Calculated properties

Ag3TeSe3Br (space group R3m) by HSE06 -> lattice constant a 8.235 Å, lattice constant c 11.95 Å, density 5.452 g/cm³, mean distance to the nearest neighbour 2.597 Å, mean distance from Br to its 3 nearest neighbours 2.767 Å
CaGe2As2 (space group R-3m, #166) by rVV10 (remark: without LO-TO splitting) -> top optical phonon 216 cm⁻¹
BaIr2As2 (space group I4/mmm, #139) by r2SCAN+D3(BJ)-ATM+SOC -> density of states within about 0.2 eV of the Fermi level 0.522 states/eV per atom
ZrTa7Co2Ni2 (space group Cmm2) by r²SCAN -> mean distance from Zr to its 15 nearest neighbours 3.026 Å
Sc5TiIn6 (space group Immm, #71) by r²SCAN -> largest spin moment on one atom 1.454 μB
CoSnF6 (space group R-3, #148), Mn_{Co} center, 1 in 4 by PBEsol+DMFT -> largest lasting moment of a d shell in the paramagnet 4.903 μB, largest instantaneous moment of a d shell 4.912 μB
Co2AgCu (space group R-3m, #166) by PBEsol -> net moment 0.83 μB per atom
HfZr2N (space group R-3m), (11-20) surface, 8.0 Å film by PBEsol -> surface energy 2.12 J/m²
Mn2Ga2Si, (0001) film, about 10 Å thick (on the ordered crystal's own axes), with Pb for the outermost Ga by HSEsol -> density of states within about 0.2 eV of the Fermi level 0.335 states/eV per atom, spin polarisation near the Fermi level -28.44 %, largest spin moment on one atom 3.607 μB
Ti4CoNi (space group Cmmm, #65) by HSE06 -> calculated band gap 0.00 eV
Ta3Mo2Rh (space group Cmmm, #65), (010)-oriented surface, 13.4 Å film by HSE06 -> density of states within about 0.2 eV of the Fermi level 0.552 states/eV per atom
Ca2Zn3Ga4Sn (space group C222, #21), In_{Zn} center (8-fold site), 1 in 9 by r2SCAN+SOC -> density of states within about 0.4 eV of the Fermi level 0.234 states/eV per atom